Simulation summary

[r2SCAN on HSE06 geometries] baddeleyite-type HfO2, Lu_Hf, charge 0, spin 1/2, about C1 symmetry, nucleus: Hf with 7 O at 2.04 to 2.20 Å, 2.11 Å from the atom with the most spin (remark: a lower, rearranged state exists; the isotropic part lacks core polarization): A_iso(¹⁷⁷Hf) = -18.1 MHz, ¹⁷⁷Hf anisotropic hyperfine parameter b (A∥ = a + 2b) = -0.61 MHz
[r2SCAN] substitutional Ge on the Nb site in amorphous NbN, averaged over sites (remark: not checked against measurements; a learned potential made the glass; other atoms move most in some hops; some hops don't start from their lowest state; sites were chosen for an easy hop of the host's atom): Em (hop into adjacent Nb vacancy) = 0.62 eV
[ωB97M-V//r2SCAN+rVV10 with a CCSD(T) cluster correction] hydrogen-covered germanium (110) surface, reaction Si2H6(g) + H* → Si2H5* + H2(g) (exchange with a surface group; the molecule's Si atom gives one of its own H atoms to the leaving group, and takes the surface's) at a surface Ge atom, cell cross-section 1.36 nm² parallel to the surface (remark: not checked against measurements): E_ads of the unreacted molecule (negative = bound) = -0.28 eV, net reaction energy including product desorption, from separated reactants to separated products = -0.41 eV, energy of the adsorbed products relative to the separated reactants, before desorption = -0.44 eV, product desorption energy = 0.03 eV
[PBE0-D3(BJ)/SMD//B3LYP-D4] H3PO4-aided aqueous reaction of water with the SiCN model cluster SiF3-NHSi(CH3)3 that breaks the Si–N bond, 3 added explicit waters, c(etchant) = 1 mol/L, along the associative path (remark: this method missed its lab check): Gibbs free energy of association of the separated reactants into the reactant complex at 25 °C = 23.7 kJ mol⁻¹, free energy of the Si–O bond-forming transition state TS1 relative to the isolated reactants at 25 °C = 35.8 kJ mol⁻¹, free energy of intermediate 1 (adduct) at 25 °C with respect to the separated reactants = 23.1 kJ mol⁻¹, ΔG of TS2 vs. separated reactants (H transfer, 25 °C) = 20.1 kJ mol⁻¹, G_rel of intermediate 2 (adduct, 25 °C, reference: reactants at infinite separation) = -18.6 kJ mol⁻¹, G(TS3, Si-O forming) − G(separated reactants) at 25 °C = 3.8 kJ mol⁻¹
[r2SCAN] rhombohedral LaAlO3 (space group R-3c), Co migration by the interstitial mechanism, path: the lowest for long-range travel, charge 0 (remark: not checked against measurements): Em = 1.46 eV
[harmonic transition-state theory on optB88-vdW//rev-vdW-DF2] reaction Ru(Me-amd)2(CO)2* → Ru(Me-amd)2(CO)* + CO* on Ru(0001) precovered with 23.9 B per nm², 1.59 nm² cell, Me-amd: N,N'-dimethylacetamidinate (remark: the same calculation in rev-vdW-DF2 missed its lab check on clean surfaces' barriers; the barrier may be too high, as the path starts above the reactants' lowest state; the surface itself rearranges; the search may have missed a lower arrangement of the layer; may be too fast, as any rise to the separated fragments isn't counted): log10 of the reactive sticking probability at 300 °C = -9.8
[LDA] Y,Ta-codoped polar orthorhombic HfO2 (Pca2₁) with 6.25% Y and 6.25% Ta on the cation sites, (001) film, +2% biaxial strain, Hf28Y2Ta2O64 SQS cell, homogeneous polarization switching with polar and spacer layers interchanged (remark: the same calculation in r2SCAN+rVV10 missed its lab check; real films switch at far lower fields): intrinsic coercive field from the maximum slope of the switching path, forward = 23.6 MV/cm, intrinsic coercive field from the maximum slope of the switching path, backward = 29.2 MV/cm
[HSE06 on r2SCAN geometries] In-Ga-Zn oxide (amorphous, 4:1:1 metal atomic ratio), O atom (bonded to 1 In, 1 Ga and 1 Zn; 2.75 Å from the defect) at an O vacancy holding one H (charge -1; as H on metal; the missing O was bonded to 2 In, 1 Ga and 1 Zn; nearest metals Zn at 2.0 Å, In at 2.2 Å, In at 2.3 Å, Ga at 2.5 Å and Ga at 3.3 Å) (remark: such values missed their lab check; a learned potential made the glass; it may ionize in a larger cell; metals trap two of the electrons, and in HSE06 such forms are almost never as stable as charge +1): ¹⁷O quadrupolar coupling constant C_Q = 6.09 MHz
[HSE06 on r2SCAN geometries] amorphous In-Zn mixed oxide with a molar In-to-Zn ratio of 1:2, In atom (with a share of the trapped electrons; neighbours O at 2.11, 2.21 and 2.22 Å; nearest metal Zn at 2.61 Å; 2.76 Å from the defect) at interstitial H (charge -1; as a hydroxyl; nearest metals In at 2.5 Å, In at 2.6 Å, In at 2.8 Å, In at 2.9 Å and In at 3.3 Å) (remark: such values missed their lab check, which had only other elements; a learned potential made the glass; metals trap two of the electrons, and in HSE06 such forms are almost never as stable as charge +1; includes a lasting rearrangement of the glass): ¹¹⁵In quadrupolar coupling constant C_Q = -451 MHz, quadrupolar asymmetry parameter ηQ = 0.37
[HSE06 on r2SCAN geometries] amorphous Ga-Zn mixed oxide with a molar Ga-to-Zn ratio of 5:1, H atom (neighbours Ga at 1.59 Å (which has 3 O), Ga at 1.78 Å (4 O); nearest O at 2.31 and 2.48 Å) at an O vacancy holding two H (charge 0; as two H on metals; the missing O was bonded to 3 Ga; nearest metals Ga at 1.7 Å, Ga at 1.9 Å, Ga at 2.0 Å, Ga at 3.2 Å and Zn at 3.2 Å) (remark: such values missed their lab check, which had only other elements; a learned potential made the glass; includes a lasting rearrangement of the glass): ²H quadrupole coupling constant C_Q = 0.105 MHz, quadrupolar asymmetry parameter ηQ = 0.12
[RPBE on r2SCAN geometries] trigonal V2N (space group P-31m), vacancy-mediated Li diffusion, V-site substitutional–vacancy pair, vacancy also on the V site (remark: not checked against measurements; a structure wasn't relaxed in its final electronic state; activation energies built on it missed their lab check): activation energy for migration within the (001) plane = 2.85 eV, upper bound on the 3D migration barrier = 2.92 eV, E_saddle,max (solute hops) − E_min (solute–vacancy pair) = 1.34 eV
[PBEsol ΔSCF on HSE06 geometries] HfO2/SiO2 on s-Si0.75Ge0.25(001) (pseudomorphic to Si), O atom (bonded to 2 Si at 1.66 Å with an angle of 162°; 3.0 Å from the defect's centre; 2.7 Å into the amorphous SiO2 from the SiO2/HfO2 interface nearest the channel's lower face) at a Si dangling bond (backed by two Ge and one Si) with added OH (charge 0; 0.3 Å into the amorphous SiO2 from the Si0.75Ge0.25/SiO2 interface at the channel's lower face) in a stack (remark: atoms' shifts narrowly missed their lab check; one small model of the interface; the alloy is an ordered stand-in): O 1s CLS vs. the average BE in the interior of the defect-free a-SiO2 layer atop the channel = 0.30 eV, initial-state part of the O 1s CLS referenced to the defect-free amorphous SiO2 mean line on the channel's upper face = 0.53 eV, screening contribution to the O 1s CLS vs. the mean line in defect-free amorphous SiO2 on the upper face of the channel = -0.23 eV
[transition-state theory with Eckart tunneling on r2SCAN-D4//ωB97X-D3(BJ)] reaction of SiBr2F2 with HF to form SiBrF3 and HBr in the gas phase (remark: the same calculation in ωB97M-V missed its lab check on rates): log₁₀[k∞(100 °C)/(cm³ molec⁻¹ s⁻¹)] = -25.9, log₁₀[k∞(200 °C)/(cm³ molec⁻¹ s⁻¹)] = -23.2, log₁₀[k∞(300 °C)/(cm³ molec⁻¹ s⁻¹)] = -21.4, log₁₀[k∞(400 °C)/(cm³ molec⁻¹ s⁻¹)] = -20.1
[PBEsol on HSE06 geometries] cubic Y2O3 (space group Ia-3), Hf_Y-F_O associate, charge -2, spin 1, on the Y site with 6 O at a mean 2.28 Å, about C1 symmetry, nucleus: Y with 5 O at 2.23 to 2.38 Å, with the most spin: net unpaired spin inside the atomic Voronoi polyhedron = 0.199 electrons
[RPBE] diffusion of the pair of substitutional S and a vacancy on Co sites along the coincidence interface of Si-terminated CoSi2(111) with Ta-terminated WC-type TaN(0001), 7:12 heterointerface supercell, azimuthal angle 10.9°, misfit strain of -2.2% and -2.2% accommodated in TaN (remark: the same calculation in r2SCAN missed its lab check; an idealized interface; the defect's lowest form includes an antisite, and might come apart): segregation energy referenced to the identical defect in bulk CoSi2 (negative values favor segregation) = -1.24 eV
[ωB97M(2) with measured sublimation enthalpies and rev-vdW-DF2's formation energy of the solid] the reaction TiBr4(g) + 6 SiH2I2(g) → TiSi2(s) + 4 SiBrI3(g) + 6 H2(g) (remark: the same calculation in ωB97M-V missed its lab check): ΔH(298 K) of reaction = -0.56 eV